First-principles data

According to r2SCAN, K2HgSnSe4 (I-42m) (at 4 GPa) has a calculated lowest direct band-gap energy E_dir of 2.097 eV.